Calculated properties

Mn$_2$Au (I4/mmm, #139) was studied in r2SCAN, where its mean Bader basin volume (Mn) equals 12.5 Å³ and its mean Bader basin volume (Au) equals 21.9 Å³. YMgSc$_4$Se$_8$ (R3m, #160) was studied in r2SCAN+rVV10, where its mean Bader basin volume (Y) equals 15.0 Å³, its mean Bader basin volume (Mg) equals 7.0 Å³, its mean Bader basin volume (Sc) equals 11.6 Å³ and its mean Bader basin volume (Se) equals 36.2 Å³. Within r2SCAN+U+rVV10, Mn$_2$SnCl$_6$ (P-31m, #162) is found to have a mean Bader basin volume (Mn) of 11.2 Å³, a mean Bader basin volume (Sn) of 22.4 Å³ and a mean Bader basin volume (Cl) of 29.7 Å³. Within r2SCAN, YScPdAu (Amm2, #38) is found to have a mean Bader basin volume (Y) of 15.4 Å³, a mean Bader basin volume (Sc) of 12.2 Å³, a mean Bader basin volume (Pd) of 27.7 Å³ and a mean Bader basin volume (Au) of 29.7 Å³. AgZn$_6$Ga$_{12}$ (R-3, #148) was studied in r2SCAN, where its mean Bader basin volume (Ag) equals 20.9 Å³, its mean Bader basin volume (Zn) equals 15.9 Å³ and its mean Bader basin volume (Ga) equals 18.2 Å³. Ti$_4$GaSi$_7$ (I-4m2, #119) was studied in r2SCAN, where its mean Bader basin volume (Ti) equals 9.9 Å³, its mean Bader basin volume (Ga) equals 14.7 Å³ and its mean Bader basin volume (Si) equals 16.9 Å³. Within r2SCAN, La$_3$BeCrS$_7$ (P6$_3$, #173) is found to have a mean Bader basin volume (La) of 21.1 Å³, a mean Bader basin volume (Be) of 2.0 Å³, a mean Bader basin volume (Cr) of 9.6 Å³ and a mean Bader basin volume (S) of 27.7 Å³. Ta$_2$FeB$_2$ (P4/mbm, #127) was studied in r2SCAN, where its mean Bader basin volume (Ta) equals 12.3 Å³, its mean Bader basin volume (Fe) equals 11.6 Å³ and its mean Bader basin volume (B) equals 10.0 Å³. Within r2SCAN+U, Ba3PuO6 (P21/c) is found to have a mean Bader basin volume (Ba) of 24.5 Å³, a mean Bader basin volume (Pu) of 13.8 Å³ and a mean Bader basin volume (O) of 15.9 Å³. C$_9$H$_7$CrO$_3$ (P-1, #2) was studied in r2SCAN+rVV10, where its mean Bader basin volume (Cr) equals 8.8 Å³, its mean Bader basin volume (H) equals 6.4 Å³, its mean Bader basin volume (C) equals 9.8 Å³ and its mean Bader basin volume (O) equals 19.8 Å³. Within r2SCAN, Y2W2O7(TeO3)2 (P-1) is found to have a mean Bader basin volume (Y) of 12.3 Å³, a mean Bader basin volume (W) of 9.2 Å³, a mean Bader basin volume (Te) of 16.9 Å³ and a mean Bader basin volume (O) of 13.4 Å³. Within r2SCAN+U, CuNi$_2$O$_4$ (Fd-3m, #227) is found to have a mean Bader basin volume (Cu) of 10.5 Å³, a mean Bader basin volume (Ni) of 7.5 Å³ and a mean Bader basin volume (O) of 10.6 Å³. Within r2SCAN+U, GdCo$_2$CmO$_6$ (Pmc2$_1$, #26) is found to have a mean Bader basin volume (Gd) of 13.5 Å³, a mean Bader basin volume (Co) of 7.2 Å³, a mean Bader basin volume (Cm) of 15.6 Å³ and a mean Bader basin volume (O) of 10.7 Å³. Within r2SCAN, Pb$_4$ScSb$_3$O$_{13}$ (R3m, #160) is found to have a mean Bader basin volume (Pb) of 21.5 Å³, a mean Bader basin volume (Sc) of 8.4 Å³, a mean Bader basin volume (Sb) of 8.9 Å³ and a mean Bader basin volume (O) of 13.5 Å³. Within r2SCAN, Pu$_3$Au$_4$Al$_2$ (C2/m, #12) is found to have a mean Bader basin volume (Pu) of 21.5 Å³, a mean Bader basin volume (Au) of 28.3 Å³ and a mean Bader basin volume (Al) of 10.4 Å³. Hf4AuZn (P4/mmm) was studied in r2SCAN, where its mean Bader basin volume (Hf) equals 17.9 Å³, its mean Bader basin volume (Au) equals 24.8 Å³ and its mean Bader basin volume (Zn) equals 20.2 Å³. LaC$_6$N$_9$ (Cmcm, #63) was studied in r2SCAN, where its mean Bader basin volume (La) equals 18.5 Å³, its mean Bader basin volume (C) equals 7.3 Å³ and its mean Bader basin volume (N) equals 18.8 Å³. ZrH$_2$S (R3m, #160) was studied in r2SCAN, where its mean Bader basin volume (Zr) equals 11.6 Å³, its mean Bader basin volume (H) equals 5.9 Å³ and its mean Bader basin volume (S) equals 22.0 Å³. Au6GaSi (P-1) was studied in r2SCAN, where its mean Bader basin volume (Au) equals 20.3 Å³, its mean Bader basin volume (Ga) equals 13.2 Å³ and its mean Bader basin volume (Si) equals 11.5 Å³. Zr$_2$BCl$_2$ (R-3m, #166) was studied in r2SCAN+rVV10, where its mean Bader basin volume (Zr) equals 13.2 Å³, its mean Bader basin volume (B) equals 17.1 Å³ and its mean Bader basin volume (Cl) equals 26.2 Å³. Within r2SCAN, Zr$_3$PtC (Imma, #74) is found to have a mean Bader basin volume (Zr) of 14.3 Å³, a mean Bader basin volume (Pt) of 32.1 Å³ and a mean Bader basin volume (C) of 14.9 Å³. Within r2SCAN+rVV10, NaLiCdBr$_4$ (Imma, #74) is found to have a mean Bader basin volume (Na) of 9.0 Å³, a mean Bader basin volume (Li) of 4.0 Å³, a mean Bader basin volume (Cd) of 17.1 Å³ and a mean Bader basin volume (Br) of 39.5 Å³. Within r2SCAN, Ac3PdO6 (P-1) is found to have a mean Bader basin volume (Pd) of 17.9 Å³, a mean Bader basin volume (Ac) of 21.3 Å³ and a mean Bader basin volume (O) of 14.4 Å³. ZnIrTaO$_6$ (P4$_2$nm, #102) was studied in r2SCAN, where its mean Bader basin volume (Zn) equals 8.6 Å³, its mean Bader basin volume (Ir) equals 11.3 Å³, its mean Bader basin volume (Ta) equals 9.1 Å³ and its mean Bader basin volume (O) equals 11.8 Å³. Within r2SCAN, YPd$_5$Au$_2$ (I4/mmm, #139) is found to have a mean Bader basin volume (Y) of 13.0 Å³, a mean Bader basin volume (Pd) of 17.1 Å³ and a mean Bader basin volume (Au) of 17.6 Å³. Within r2SCAN, Pd$_2$CuIn (Pmmn, #59) is found to have a mean Bader basin volume (Pd) of 17.0 Å³, a mean Bader basin volume (Cu) of 12.2 Å³ and a mean Bader basin volume (In) of 14.8 Å³. LiY(BH$_4$)$_4$ (P-42m, #111) was studied in r2SCAN+rVV10, where its mean Bader basin volume (Li) equals 3.6 Å³, its mean Bader basin volume (Y) equals 13.8 Å³, its mean Bader basin volume (B) equals 4.0 Å³ and its mean Bader basin volume (H) equals 10.9 Å³. Li$_3$CuI$_4$ (I-42m, #121) was studied in r2SCAN+rVV10, where its mean Bader basin volume (Li) equals 4.1 Å³, its mean Bader basin volume (Cu) equals 17.1 Å³ and its mean Bader basin volume (I) equals 53.6 Å³. Within r2SCAN+rVV10, C14H32MgN10O16 (P-1) is found to have a mean Bader basin volume (Mg) of 4.6 Å³, a mean Bader basin volume (C) of 6.4 Å³, a mean Bader basin volume (O) of 17.2 Å³, a mean Bader basin volume (N) of 13.7 Å³ and a mean Bader basin volume (H) of 3.2 Å³. CuCr(NH$_3$)$_4$O$_4$ (C2/c, #15) was studied in r2SCAN+U+rVV10, where its mean Bader basin volume (Cu) equals 10.1 Å³, its mean Bader basin volume (Cr) equals 7.5 Å³, its mean Bader basin volume (O) equals 17.3 Å³, its mean Bader basin volume (N) equals 14.6 Å³ and its mean Bader basin volume (H) equals 3.0 Å³. Within r2SCAN+U, RbMnAs$_2$O$_7$ (P-1, #2) is found to have a mean Bader basin volume (Rb) of 26.3 Å³, a mean Bader basin volume (Mn) of 7.9 Å³, a mean Bader basin volume (As) of 7.9 Å³ and a mean Bader basin volume (O) of 16.1 Å³. Within r2SCAN, Ba2Ag3InAl4 (P-4m2) is found to have a mean Bader basin volume (Ba) of 26.9 Å³, a mean Bader basin volume (Ag) of 29.5 Å³, a mean Bader basin volume (In) of 28.9 Å³ and a mean Bader basin volume (Al) of 17.9 Å³.